First-principles data

freestanding (011)-oriented monoclinic Hf0.5Zr0.5O2 (P21/c) thin film with a thickness of 8 cation layers, ordering: alternating Hf/Zr planes, cell: 1×2, adsorbates: none; r2SCAN+rVV10 (remark: not checked against measurements); tensile surface stress along the 5.11 Å in-plane lattice vector (compression negative): -1.52 N/m; surface stress ⊥ 5.11 Å cell edge (+ tensile, − compressive): 2.06 N/m; absolute value of the shear surface stress τ_xy with x parallel to the 5.11 Å lattice vector: 0.28 N/m